Computed values

gaseous pyridazine by binary-encounter-Bethe (BEB) theory on Hartree-Fock orbitals with an ωB97M-V threshold => maximum total EI cross section 11.3 Å²
amorphous In-Ga-Zn oxide (In:Ga:Zn = 2:3:1), O atom (bonded to 2 In, 1 Ga and 1 Zn at 1.86 to 2.39 Å), defect-free, quenched sample 1 by r²SCAN (remark: such values missed their lab check; a learned potential made the glass; the sign means little, as η is near 1) => ¹⁷O quadrupolar coupling constant C_Q -2.79 MHz, quadrupolar asymmetry parameter ηQ 0.96
Y3Ni6Al2 (space group Im-3m), r2SCAN structure by r2SCAN+SOC + Boltzmann transport with a constant mean free path (remark: the same calculation in r2SCAN missed its lab check; the mean Hall coefficient's sign depends on the scattering that is assumed) => normal Hall coefficient at 295 K (low field, negative for n-type conduction) 5.92 ×10⁻¹⁰ m³/C
Ir (space group Fm-3m), substitutional Mn (Ir site) at the 1/2⟨110⟩ dislocation of 60° character, Burgers vector 1/2⟨110⟩, line along ⟨110⟩, glide plane (111), one defect per 8.1 Å of line by RPBE on PBEsol geometries (remark: the same calculation in r2SCAN missed its lab check in other metals) => binding energy to the dislocation (positive = attractive) 0.29 eV
bare NiAl(110), surface Ni atom (bonded to 6 Al and 4 Ni, and to Cl of the adsorbate; 0.2 Å below the adsorbate-free surface's top heavy atom; one of 2 alike) beside reacted SiHCl3 (split into Cl2HSi (on Ni) and Cl (on Al and Ni)), coverage 1.08 per nm² by r2SCAN ΔSCF on r2SCAN+rVV10 geometries (remark: its lab check passed, but had no case like this; other products may be lower) => Ni 2p3/2 core-electron binding energy (CEBE) from EF on a scale anchored to one measured line 852.45 eV, XPS chemical shift of Ni 2p3/2 from the substrate component -0.42 eV, initial-state contribution to the substrate-referenced nickel 2p3/2 binding-energy shift -0.37 eV, Ni 2p3/2 final-state shift vs. the substrate line -0.05 eV
amorphous In-Ga-Zn-O (In:Ga:Zn = 2:2:1), O atom (of a hydroxyl; neighbours Ga at 1.83 Å (which has 4 O), In at 2.16 Å (6 O); H at 1.004 Å; 1.0 Å from the defect) at interstitial H (charge +1; as a hydroxyl; nearest metals Ga at 2.3 Å, Ga at 2.5 Å, Ga at 2.6 Å, In at 2.7 Å and In at 3.5 Å) by HSE06 ΔSCF on r2SCAN geometries (remark: a learned potential made the glass; includes a lasting rearrangement of the glass; without the cell's charged background, about 0.2 eV higher per unit of positive charge) => O 1s core-level binding energy shift relative to the O average in the defect-free film 1.44 eV
N atom elimination from CH2CN upon gas-phase electron capture to leave the CH2C⁻ anion, parent molecule: cyanomethyl radical by B2GP-PLYP-D3(BJ)//ωB97X-D3(BJ) (remark: not checked against measurements) => thermochemical threshold at 0 K 5.95 eV
bare RuAl(110), surface Al atom (bonded to 6 Ru and 4 Al, and to Ta of the adsorbate; 0.1 Å below the adsorbate-free surface's top heavy atom; one of 2 alike) beside intact adsorbed Ta(NMe2)5, coverage 1.00 per nm² by r2SCAN ΔSCF on r2SCAN+rVV10 geometries (remark: its lab check passed, but had no case like this; its calibration, in a metal, may not carry over; at best metastable, as a reacted form is lower) => Al 2p3/2 core-electron binding energy (CEBE) from EF on a scale anchored to one measured line 71.69 eV
amorphous Si3N4 with 4.3 NH2 and 4.3 NH per nm², reaction Mo(CO)6 → MoC6O6(NH2)* (in which the surface's Si-N bond parts, with what it took from the surface in brackets) at a full inhibitor layer of pivalic acid (bound by tBuCOOH + NH2* → C5H9O2* + NH3; 3.4 per nm²), less one molecule per cell,, 1.16 nm² cell by ωB97M-V//r2SCAN+rVV10 (remark: not checked against measurements; its edge-sharing tetrahedra may be unusually reactive; one patch of a glass that a learned potential made; the slab has a lower form) => ΔETS (vs. separated reactants) 1.90 eV, activation barrier from the adsorbed state 2.57 eV, change in transition-state energy due to the inhibitor (inhibited − uninhibited, most favorable site on each) 0.74 eV, final-state energy with products adsorbed, relative to reactants at infinite separation 0.64 eV
ZnInGaO4 (space group R3m), substitutional iron on the indium site, ordered model, neutral, 5 unpaired electrons, 1e20 defects/cm³, averaged over directions by HSE06 (partly with r2SCAN force constants) + T-matrix and Boltzmann transport (remark: the same calculation in r2SCAN missed its lab check; leaves out scattering by the defect's spin or reorientation; the real, disordered material conducts heat much less well; probably a little high, from the phonon mesh) => reduction in lattice thermal conductivity at 300 K 5.1 %, 300 K thermal resistivity rise due to defects 2.1 m K/kW
H interstitial in an amorphous In-Ga mixed oxide (In:Ga = 1:5 by moles of metal), 180-atom sample no. 6 by HSE (remark: a learned potential made the glass; not checked against measurements; the RPA puts such levels lower in energy) => level depth EC − ε(+1/-1) with each charge at its own most stable site (charge -1 limited to the hydride form) -0.69 eV, trap depth below EC of the (+1/-1) level, with the energetically preferred site taken for each charge -0.41 eV
Pd2Si (space group P-62m), O bound to the Pd vacancy, the lowest of the inequivalent Pd sites, O next to 2 Si, including the vacancy's formation, O taken from O2 gas, removed Pd referred to the pure element by r2SCAN+rVV10 on rescaled r2SCAN geometries (remark: not checked against measurements; the whole cell distorts, so it may depend much on the cell's size) => E_sol (no ZPE) -0.06 eV, zero-point-corrected dissolution energy (zero-point term from r²SCAN) -0.04 eV